Simulation summary

ωB97X-D3(BJ) gives an intermediate of the gas-phase insertion AlCl3 + GeH2 → Al(GeH2Cl)Cl2 (singlet, with both the old and the new bonds) a scissile Al–Cl bond distance of 2.29 angstrom, an aluminum-chlorine bond order from Mayer analysis for the bond that the reaction breaks of 0.69, an Al-Ge bond distance (bond that forms during the reaction) of 2.41 angstrom, a MBO of the Al–Ge bond that forms in the reaction of 0.78, a Ge-Cl bond distance (bond that forms during the reaction) of 2.40 angstrom and a MBO of the Ge–Cl bond that forms in the reaction of 0.56.
ωB97X-D3(BJ) gives the SiCl2(CH3)2 + Al(CH3)3 → SiCl(CH3)3 + Al(CH3)2Cl TS (ligand exchange, gas phase) (reaction path with 2S+1 = 1) a r_Al–Cl (forming bond) of 2.23 angstrom and a MBO of the forming Al–Cl bond of 0.70.